At the GGA-PBEsol level, Bi<sub>3</sub>As<sub>5</sub> (space group R3m) (remark: doubtful) shows a density of electronic states g(E) within roughly 0.2 eV on either side of the Fermi level of 0.086 states/eV per atom. At the GGA-PBE level, Pd<sub>2</sub>CuSn (space group P2<sub>1</sub>/m) (keeping the Ag<sub>2</sub>CuSn lattice) shows a density of electronic states g(E) within roughly 0.2 eV on either side of the Fermi level of 0.403 states/eV per atom. At the GGA-PBE level, cobalt monoboride (CoB) (space group Pnma) (at 5 GPa) (remark: doubtful) shows a density of electronic states g(E) within roughly 0.2 eV on either side of the Fermi level of 0.184 states/eV per atom. According to r2SCAN meta-GGA, W<sub>2</sub>IrPt (space group Pmm2) has a density of electronic states g(E) within roughly 0.2 eV on either side of the Fermi level of 0.451 states/eV per atom and a mean Fermi velocity ⟨v<sub>F</sub>⟩ of 5.637 10⁵ m/s. According to GGA-PBEsol, InNaO (space group P4/mmm) (+1% biaxial strain parallel to (001)) has a density of electronic states g(E) within roughly 0.2 eV on either side of the Fermi level of 0.219 states/eV per atom, a mean Fermi velocity ⟨v<sub>F</sub>⟩ of 5.760 10⁵ m/s, an energy relative to the unstrained structure of 0.764 meV atom⁻¹ and an average in-plane stress (tensile positive) of 0.875 GPa. At the LAK level, CaSi2 (space group Fm-3m) shows a density of electronic states g(E) within roughly 0.2 eV on either side of the Fermi level of 0.480 states/eV per atom and a total-energy difference E − E_R-3m of 1071 meV atom⁻¹. According to DFT-LDA, MnP-type palladium monosilicide has a density of electronic states g(E) within roughly 0.2 eV on either side of the Fermi level of 0.273 states/eV per atom. At the PBE+D3(BJ) level, LiGaSSe (space group P3m1) shows a density of electronic states g(E) within roughly 0.2 eV on either side of the Fermi level of 0.191 states/eV per atom.